Simulation summary

Compound & Symmetry & Method & Result \\
\hline
TlMo$_3$Se$_3$ & #176 & r2SCAN+rVV10 & band centre from the Fermi level (filled shells, Se 4p) -4.01 eV \\
MgGaTe$_3$ & #11 & r2SCAN+rVV10 & band centre from the Fermi level (filled shells, Te 5p) -2.86 eV \\
TiSnTe$_3$ & #62 & r2SCAN+rVV10 & band centre from the Fermi level (filled shells, Te 5s) -11.36 eV; electrons per atom (filled shells, Te 5p) 4.4; band centre from the Fermi level (filled shells, Te 5p) -2.84 eV \\
La$_6$GeAs$_2$Te$_3$ & #12 & r2SCAN+rVV10 & band centre from the Fermi level (filled shells, Ge 4p) -1.35 eV; electrons per atom (filled shells, As 4s) 1.5; band centre from the Fermi level (filled shells, As 4s) -10.52 eV; electrons per atom (filled shells, As 4p) 3.8; band centre from the Fermi level (filled shells, As 4p) -2.54 eV; electrons per atom (filled shells, Te 5s) 1.6 \\